With rev-vdW-DF2, we obtain for the Ti₅Si₃(0001) slab with one Ru atom substituted at the Ti site 0.2 Å below its Si/Ti-terminated surface a Ru z-coordinate relative to the top atoms of the clean slab (positive towards vacuum) of -0.57 Å, a Δr(Ru) relative to the lattice site of 0.48 Å, a nearest Ru–Si separation of 2.46 Å, a nearest Ru–Ti separation of 2.65 Å, a Ru Bader charge of -1.03 e and a maximum displacement of the host atoms of 0.12 Å. With rev-vdW-DF2, we obtain for the Ru_Si defect in the topmost plane of the Si-terminated (011) surface of PtSi (b < a < c setting, Ru relaxes off-site) a Ru z-coordinate relative to the top atoms of the clean slab (positive towards vacuum) of -1.83 Å, a Δr(Ru) relative to the lattice site of 1.83 Å, a nearest Ru–Si separation of 2.26 Å, a nearest Ru–Pt separation of 2.58 Å, a Ru Bader charge of -0.62 e and a maximum displacement of the host atoms of 0.91 Å.